Formula  System  Method  Remark  Height of O above the clean surface's top atoms [Å]  Distance from O to the nearest Si [Å]  Distance from O to the nearest Ti [Å]  Distance from O to the nearest other O of the layer [Å]  Bader charge of O [e]
atomic O on the Si-terminated C49-TiSi2(021) surface  axes a < c < b, the most weakly bound atom of an adsorbed layer of 9.8 O atoms/nm² (8 per cell), with the others left on the surface, most stable site  rev-vdW-DF2  the real surface would probably be partly covered by its own adatoms; the layer reconstructs the surface, and other reconstructions may be lower  0.16  1.72  1.92  2.79  -1.39